Calculated properties

an As_2O≡Ga• centre near the interface of Al2O3 on Ga-terminated GaAs(001) (0.8 Å into the GaAs from interface 1, the upper cation-terminated (001) face of GaAs against Al2O3, total charge -1, reaction: Ga-H + H in a bond of the channel → bare Ga + H2) was studied in HISS (remark: one path at one site in one model; the H2 is bound to the site; an end point may not be fully relaxed; the path dips below its start; not checked against measurements), where its energy of the initial state relative to the neutral dangling bond alone, H2 in the gas and an electron at the conduction edge of GaAs equals -0.80 eV.